Relaxed structures from a DFT study of the Ga vacancy at the Ga core of the Lomer edge dislocation in GaP (F-43m)

They can include metastable forms and reference structures, such as a clean host or a free molecule. Learned potentials proposed many of the starting structures, and made any amorphous part.

The defect in the dipole's cell (Ga279P280, charge +3), relaxed in r2SCAN:
559
Lattice="19.1433 -19.3605 -1.9294 19.1434 19.3605 1.9258 0 0 15.4207" pbc="T T T"
Ga 19.17 -17.303 -0.001
P 17.366 -15.871 -0.002
P 21.183 -15.914 -0.001
Ga 19.659 -11.773 -0.003
Ga 23.497 -11.802 -0.002
Ga 15.914 -11.684 -0.002
Ga 12.146 -11.521 -0.002
P 25.491 -10.451 0
P 21.593 -10.388 -0.002
P 10.206 -10.267 0
P 14.079 -10.275 0.001
P 17.817 -10.338 -0.002
Ga 8.295 -6.41 -0.008
Ga 12.131 -6.432 0.001
Ga 15.868 -6.297 -0.01
Ga 19.6 -6.227 0.001
Ga 23.454 -6.208 -0.001
Ga 27.381 -6.122 -0.001
Ga 31.325 -6.122 -0.001
P 10.226 -5.167 0.006
P 6.469 -5.013 -0.011
P 13.936 -5.006 -0.017
P 17.658 -4.842 0.004
P 21.467 -4.827 -0.001
P 25.354 -4.769 -0.001
P 33.351 -4.77 -0.002
P 29.352 -4.655 -0.001
Ga 8.971 -1.157 0.021
Ga 11.381 -1.102 0.015
Ga 5.309 -0.779 0.007
Ga 15.096 -0.774 0.017
Ga 1.465 -0.713 0.002
Ga 18.95 -0.709 0.004
Ga 22.831 -0.669 0
Ga 35.871 -0.672 -0.002
Ga 26.781 -0.577 -0.002
Ga 31.92 -0.578 -0.002
P 18.787 -18.647 1.926
Ga 17.586 -14.514 1.926
Ga 21.397 -14.548 1.926
P 23.406 -13.196 1.927
P 19.541 -13.137 1.926
P 15.837 -13.003 1.926
Ga 10.205 -8.973 1.922
Ga 14.075 -8.981 1.924
Ga 17.824 -8.995 1.921
Ga 21.604 -9.001 1.926
Ga 25.488 -9.019 1.927
Ga 29.353 -9.024 1.928
P 8.278 -7.701 1.917
P 12.145 -7.716 1.924
P 15.939 -7.619 1.915
P 19.691 -7.594 1.926
P 23.53 -7.611 1.927
P 27.418 -7.559 1.927
Ga 10.206 -3.874 1.925
Ga 6.561 -3.71 1.921
Ga 13.845 -3.703 1.919
Ga 17.477 -3.48 1.928
Ga 21.293 -3.453 1.927
Ga 25.226 -3.372 1.926
Ga 33.479 -3.373 1.926
Ga 29.353 -3.223 1.926
P 8.447 -2.431 1.922
P 11.961 -2.426 1.882
P 4.91 -2.124 1.928
P 15.501 -2.124 1.929
P 19.287 -2.061 1.928
P 23.144 -2.031 1.927
P 35.558 -2.033 1.925
P 27.152 -1.928 1.926
P 31.551 -1.929 1.925
Ga 7.855 1.855 1.933
Ga 12.537 1.874 1.942
Ga 3.883 2.022 1.929
Ga 16.528 2.027 1.93
Ga 20.389 2.065 1.928
Ga 24.172 2.117 1.926
Ga 34.528 2.113 1.924
Ga 27.699 2.571 1.924
Ga 30.999 2.569 1.924
P 10.204 3.002 1.933
P 5.989 3.341 1.93
P 14.419 3.338 1.932
P 18.372 3.446 1.928
P 22.193 3.497 1.928
P 25.756 3.769 1.925
P 32.943 3.765 1.924
P 29.35 4.117 1.924
Ga 8.27 7.432 1.931
Ga 12.146 7.431 1.93
Ga 16.055 7.546 1.925
Ga 19.9 7.587 1.925
Ga 23.65 7.691 1.922
Ga 27.407 7.843 1.924
P 10.208 8.891 1.929
P 14.067 8.907 1.929
P 17.959 8.962 1.925
P 21.74 9.026 1.922
P 25.486 9.104 1.919
Ga 19.962 13.134 1.927
Ga 23.687 13.054 1.92
Ga 16.11 13.151 1.928
P 18.094 14.533 1.926
P 21.904 14.52 1.925
P 10.206 -10.263 3.847
P 14.08 -10.273 3.848
Ga 8.288 -6.417 3.845
Ga 12.123 -6.425 3.845
Ga 15.879 -6.311 3.844
P 10.21 -5.172 3.839
P 6.458 -5.023 3.845
P 13.952 -5.027 3.839
Ga 8.983 -1.166 3.831
Ga 11.402 -1.151 3.784
Ga 15.097 -0.77 3.842
Ga 25.489 10.393 3.848
P 23.614 11.739 3.847
Ga 19.171 -17.303 3.854
P 17.367 -15.871 3.854
P 21.184 -15.915 3.854
Ga 19.657 -11.77 3.853
Ga 23.497 -11.802 3.856
Ga 15.914 -11.682 3.852
Ga 12.146 -11.518 3.851
P 25.492 -10.451 3.856
P 21.593 -10.388 3.855
P 17.815 -10.333 3.851
Ga 19.603 -6.227 3.852
Ga 23.455 -6.208 3.854
Ga 27.382 -6.122 3.854
Ga 31.324 -6.122 3.854
P 17.661 -4.844 3.85
P 21.47 -4.827 3.854
P 25.355 -4.769 3.854
P 33.349 -4.771 3.854
P 29.352 -4.654 3.854
Ga 5.309 -0.783 3.852
Ga 1.463 -0.714 3.855
Ga 18.953 -0.71 3.853
Ga 22.833 -0.67 3.854
Ga 35.87 -0.672 3.852
Ga 26.782 -0.577 3.853
Ga 31.92 -0.579 3.853
P 7.416 0.526 3.853
P 12.987 0.527 3.854
P 3.514 0.674 3.855
P 16.897 0.675 3.854
P 20.77 0.718 3.855
P 24.655 0.786 3.854
P 34.046 0.783 3.852
P 28.229 1.292 3.852
P 30.469 1.29 3.852
Ga 10.206 4.481 3.854
Ga 6.152 4.729 3.855
Ga 14.252 4.726 3.861
Ga 18.16 4.811 3.858
Ga 21.975 4.858 3.856
Ga 25.655 5.087 3.853
Ga 33.043 5.083 3.852
Ga 29.348 5.36 3.852
P 8.246 5.981 3.858
P 12.165 5.981 3.86
P 16.147 6.155 3.862
P 20.014 6.224 3.857
P 23.725 6.373 3.854
P 27.415 6.566 3.852
P 31.283 6.564 3.851
Ga 14.074 10.34 3.857
Ga 17.953 10.352 3.856
Ga 21.733 10.363 3.851
P 16.03 11.747 3.856
P 12.143 11.8 3.857
P 19.865 11.764 3.854
Ga 18.269 15.906 3.855
Ga 22.082 15.875 3.854
P 20.272 17.297 3.854
Ga 10.205 -3.872 5.737
Ga 13.874 -3.698 5.742
P 11.974 -2.439 5.715
P 18.792 -18.647 5.782
Ga 17.588 -14.515 5.781
Ga 21.4 -14.55 5.782
P 23.41 -13.201 5.784
P 19.543 -13.138 5.781
P 15.838 -13.003 5.779
Ga 10.204 -8.985 5.775
Ga 14.076 -8.992 5.775
Ga 17.828 -9.001 5.781
Ga 21.603 -8.999 5.782
Ga 25.487 -9.018 5.783
Ga 29.352 -9.022 5.783
P 8.294 -7.688 5.786
P 12.144 -7.729 5.762
P 15.938 -7.627 5.772
P 19.687 -7.591 5.782
P 23.528 -7.61 5.783
P 27.417 -7.558 5.783
Ga 6.556 -3.716 5.767
Ga 17.489 -3.488 5.772
Ga 21.293 -3.453 5.78
Ga 25.225 -3.372 5.781
Ga 33.48 -3.373 5.781
Ga 29.353 -3.223 5.781
P 8.446 -2.436 5.752
P 4.914 -2.122 5.781
P 15.518 -2.122 5.765
P 19.289 -2.06 5.781
P 23.143 -2.031 5.782
P 35.56 -2.033 5.781
P 27.151 -1.928 5.781
P 31.552 -1.929 5.781
Ga 7.855 1.855 5.77
Ga 12.525 1.867 5.761
Ga 3.883 2.021 5.78
Ga 16.523 2.016 5.783
Ga 20.385 2.062 5.783
Ga 24.17 2.116 5.782
Ga 34.528 2.113 5.78
Ga 27.698 2.57 5.779
Ga 30.999 2.568 5.779
P 10.204 3.001 5.783
P 5.99 3.341 5.783
P 14.41 3.325 5.796
P 18.365 3.441 5.787
P 22.189 3.495 5.783
P 25.754 3.767 5.78
P 32.943 3.764 5.779
P 29.349 4.116 5.779
Ga 8.271 7.431 5.784
Ga 12.145 7.431 5.786
Ga 16.055 7.548 5.794
Ga 19.902 7.591 5.786
Ga 23.653 7.697 5.784
Ga 27.407 7.846 5.778
P 10.208 8.891 5.786
P 14.067 8.907 5.787
P 17.96 8.964 5.789
P 21.741 9.029 5.784
P 25.489 9.112 5.784
Ga 23.679 13.049 5.777
Ga 19.959 13.133 5.781
Ga 16.108 13.151 5.784
P 18.09 14.532 5.782
P 21.898 14.518 5.781
Ga 11.304 -0.952 7.348
Ga 19.176 -17.302 7.709
P 17.37 -15.872 7.709
P 21.191 -15.917 7.71
Ga 19.66 -11.774 7.708
Ga 23.498 -11.802 7.71
Ga 15.916 -11.687 7.706
Ga 12.148 -11.524 7.706
P 25.492 -10.452 7.71
P 21.594 -10.388 7.709
P 10.207 -10.27 7.702
P 14.081 -10.277 7.702
P 17.818 -10.339 7.707
Ga 12.131 -6.487 7.7
Ga 8.311 -6.402 7.716
Ga 15.89 -6.33 7.704
Ga 19.599 -6.229 7.711
Ga 23.451 -6.208 7.711
Ga 27.38 -6.121 7.71
Ga 31.326 -6.121 7.71
P 10.279 -5.142 7.683
P 6.492 -5.001 7.712
P 13.923 -5.04 7.662
P 17.647 -4.839 7.706
P 21.46 -4.825 7.71
P 25.35 -4.768 7.709
P 33.353 -4.77 7.709
P 29.352 -4.654 7.709
Ga 8.933 -1.172 7.65
Ga 5.311 -0.777 7.701
Ga 15.092 -0.794 7.671
Ga 1.469 -0.713 7.709
Ga 18.939 -0.711 7.705
Ga 22.824 -0.67 7.709
Ga 35.874 -0.672 7.708
Ga 26.778 -0.578 7.709
Ga 31.921 -0.579 7.708
P 7.412 0.545 7.713
P 12.998 0.506 7.736
P 3.519 0.677 7.711
P 16.878 0.666 7.717
P 20.759 0.715 7.712
P 24.648 0.784 7.71
P 34.048 0.782 7.708
P 28.228 1.291 7.707
P 30.469 1.289 7.707
Ga 10.208 4.483 7.705
Ga 6.158 4.723 7.713
Ga 14.232 4.697 7.734
Ga 18.152 4.808 7.715
Ga 21.97 4.855 7.71
Ga 25.654 5.087 7.707
Ga 33.044 5.083 7.706
Ga 29.349 5.359 7.705
P 8.248 5.979 7.713
P 12.162 5.979 7.717
P 16.13 6.137 7.725
P 20.008 6.219 7.713
P 23.721 6.368 7.708
P 27.415 6.565 7.704
P 31.284 6.564 7.703
Ga 14.074 10.342 7.714
Ga 17.959 10.36 7.714
Ga 21.74 10.368 7.713
Ga 25.498 10.402 7.715
P 16.032 11.749 7.713
P 23.623 11.747 7.713
P 12.143 11.802 7.712
P 19.872 11.769 7.712
Ga 18.272 15.906 7.709
Ga 22.085 15.876 7.706
P 20.274 17.298 7.709
P 18.809 -18.649 9.636
Ga 17.588 -14.515 9.636
Ga 21.4 -14.55 9.637
P 23.409 -13.198 9.637
P 19.544 -13.139 9.636
P 15.838 -13.004 9.635
Ga 10.202 -8.998 9.633
Ga 14.084 -9.004 9.634
Ga 17.831 -9.007 9.635
Ga 21.604 -9.002 9.637
Ga 25.488 -9.019 9.638
Ga 29.352 -9.022 9.639
P 8.292 -7.7 9.633
P 12.147 -7.745 9.63
P 15.941 -7.631 9.634
P 19.688 -7.593 9.637
P 23.528 -7.611 9.637
P 27.417 -7.558 9.638
Ga 14.026 -3.905 9.639
Ga 6.636 -3.693 9.633
Ga 17.432 -3.504 9.638
Ga 21.262 -3.456 9.638
Ga 25.213 -3.373 9.637
Ga 33.488 -3.373 9.637
Ga 29.352 -3.225 9.637
P 8.589 -2.373 9.637
P 4.982 -2.11 9.641
P 15.372 -2.101 9.639
P 19.228 -2.06 9.638
P 23.117 -2.032 9.637
P 35.575 -2.034 9.636
P 27.142 -1.929 9.636
P 31.556 -1.93 9.636
Ga 7.885 1.863 9.639
Ga 3.895 2.022 9.638
Ga 16.503 2.014 9.644
Ga 20.376 2.062 9.638
Ga 24.166 2.117 9.636
Ga 34.531 2.114 9.634
Ga 27.697 2.57 9.634
Ga 30.999 2.568 9.634
P 10.195 3.005 9.64
P 6.004 3.333 9.644
P 18.352 3.435 9.641
P 22.183 3.492 9.637
P 25.753 3.766 9.634
P 32.944 3.764 9.633
P 29.349 4.116 9.633
Ga 8.272 7.431 9.64
Ga 12.142 7.433 9.643
Ga 16.056 7.553 9.642
Ga 19.899 7.589 9.639
Ga 23.65 7.69 9.636
Ga 27.407 7.84 9.632
P 10.207 8.892 9.64
P 14.065 8.907 9.641
P 17.961 8.966 9.64
P 21.74 9.025 9.637
P 25.487 9.102 9.635
Ga 19.972 13.138 9.639
Ga 23.701 13.06 9.642
Ga 16.114 13.154 9.64
P 18.101 14.535 9.639
P 21.918 14.526 9.639
Ga 10.111 -4.01 9.653
Ga 12.457 1.808 9.666
P 14.366 3.277 9.672
P 11.528 -1.429 11.508
Ga 19.175 -17.303 11.564
P 17.37 -15.872 11.563
P 21.19 -15.918 11.562
Ga 19.66 -11.775 11.564
Ga 23.497 -11.802 11.565
Ga 15.916 -11.688 11.564
Ga 12.148 -11.525 11.562
P 25.492 -10.451 11.565
P 21.593 -10.389 11.564
P 10.207 -10.271 11.564
P 14.081 -10.278 11.565
P 17.818 -10.339 11.564
Ga 12.131 -6.496 11.563
Ga 8.297 -6.42 11.558
Ga 15.897 -6.335 11.568
Ga 19.599 -6.23 11.564
Ga 23.451 -6.208 11.564
Ga 27.38 -6.121 11.565
Ga 31.326 -6.122 11.565
P 10.264 -5.169 11.594
P 13.925 -5.051 11.598
P 6.49 -5.004 11.553
P 17.647 -4.839 11.57
P 21.459 -4.825 11.565
P 25.35 -4.768 11.565
P 33.354 -4.77 11.564
P 29.352 -4.655 11.565
Ga 9.072 -1.21 11.622
Ga 5.37 -0.78 11.576
Ga 15.051 -0.8 11.604
Ga 1.492 -0.713 11.567
Ga 18.921 -0.714 11.572
Ga 22.817 -0.67 11.565
Ga 35.883 -0.672 11.563
Ga 26.776 -0.577 11.564
Ga 31.924 -0.578 11.563
P 12.831 0.36 11.597
P 7.536 0.527 11.576
P 3.563 0.672 11.566
P 16.844 0.66 11.566
P 20.744 0.712 11.563
P 24.643 0.783 11.563
P 34.054 0.782 11.562
P 28.228 1.29 11.561
P 30.469 1.289 11.562
Ga 10.204 4.484 11.576
Ga 6.156 4.727 11.568
Ga 14.241 4.714 11.572
Ga 18.152 4.809 11.566
Ga 21.97 4.853 11.564
Ga 25.654 5.085 11.562
Ga 33.044 5.081 11.561
Ga 29.349 5.357 11.561
P 8.247 5.981 11.568
P 12.161 5.98 11.57
P 16.136 6.147 11.566
P 20.009 6.219 11.565
P 23.721 6.366 11.562
P 27.416 6.564 11.56
P 31.284 6.562 11.56
Ga 14.074 10.342 11.568
Ga 17.959 10.359 11.566
Ga 21.737 10.364 11.563
Ga 25.494 10.392 11.56
P 16.032 11.749 11.567
P 23.623 11.741 11.562
P 12.143 11.802 11.567
P 19.873 11.769 11.565
Ga 18.291 15.908 11.566
Ga 22.126 15.877 11.566
P 20.31 17.299 11.565
P 18.789 -18.646 13.492
Ga 21.4 -14.551 13.491
Ga 17.588 -14.515 13.491
P 23.409 -13.199 13.491
P 19.543 -13.14 13.491
P 15.838 -13.004 13.492
Ga 10.205 -8.99 13.493
Ga 14.077 -8.996 13.494
Ga 17.83 -9.004 13.491
Ga 21.603 -9 13.491
Ga 25.487 -9.018 13.492
Ga 29.352 -9.022 13.494
P 8.29 -7.7 13.487
P 12.145 -7.734 13.504
P 15.939 -7.631 13.497
P 19.687 -7.591 13.493
P 23.528 -7.61 13.492
P 27.417 -7.558 13.493
Ga 10.216 -3.886 13.523
Ga 6.572 -3.706 13.483
Ga 13.837 -3.684 13.488
Ga 17.479 -3.488 13.504
Ga 21.288 -3.453 13.494
Ga 25.223 -3.372 13.492
Ga 33.483 -3.373 13.492
Ga 29.354 -3.223 13.492
P 8.48 -2.427 13.512
P 11.938 -2.359 13.455
P 4.931 -2.116 13.494
P 15.5 -2.126 13.51
P 19.279 -2.06 13.495
P 23.138 -2.031 13.492
P 35.566 -2.033 13.49
P 27.149 -1.928 13.491
P 31.554 -1.929 13.491
Ga 12.466 1.829 13.522
Ga 7.879 1.866 13.515
Ga 3.894 2.022 13.497
Ga 16.508 2.015 13.497
Ga 20.378 2.061 13.492
Ga 24.167 2.116 13.491
Ga 34.531 2.113 13.489
Ga 27.698 2.569 13.489
Ga 30.999 2.568 13.489
P 10.192 3.009 13.508
P 6 3.337 13.492
P 14.378 3.29 13.472
P 18.355 3.436 13.49
P 22.184 3.491 13.49
P 25.753 3.766 13.489
P 32.944 3.763 13.489
P 29.349 4.115 13.489
Ga 8.271 7.432 13.497
Ga 12.143 7.433 13.497
Ga 16.057 7.553 13.493
Ga 19.9 7.589 13.491
Ga 23.65 7.69 13.489
Ga 27.408 7.839 13.489
P 10.207 8.892 13.495
P 14.066 8.907 13.494
P 17.962 8.966 13.492
P 21.741 9.025 13.489
P 25.487 9.101 13.486
Ga 19.971 13.136 13.492
Ga 23.697 13.058 13.483
Ga 16.114 13.153 13.493
P 18.101 14.535 13.492
P 21.917 14.525 13.491
P 7.411 0.536 15.425
P 12.991 0.539 15.44
P 3.515 0.676 15.422
P 16.893 0.675 15.424
P 20.768 0.719 15.421
P 24.653 0.786 15.419
P 34.047 0.783 15.417
P 28.229 1.292 15.417
P 30.469 1.29 15.417
Ga 10.206 4.487 15.438
Ga 6.156 4.725 15.423
Ga 14.239 4.703 15.412
Ga 18.154 4.808 15.418
Ga 21.971 4.853 15.418
Ga 25.655 5.085 15.417
Ga 33.044 5.081 15.417
Ga 29.349 5.358 15.417
P 8.246 5.982 15.424
P 12.164 5.98 15.423
P 16.135 6.143 15.412
P 20.01 6.219 15.417
P 23.721 6.366 15.416
P 27.416 6.564 15.417
P 31.284 6.562 15.417
Ga 14.075 10.341 15.422
Ga 17.958 10.357 15.42
Ga 21.738 10.366 15.415
Ga 25.493 10.394 15.411
P 16.032 11.748 15.421
P 23.623 11.744 15.411
P 12.143 11.801 15.422
P 19.872 11.768 15.418
Ga 18.278 15.907 15.42
Ga 22.095 15.877 15.421
P 20.285 17.3 15.419
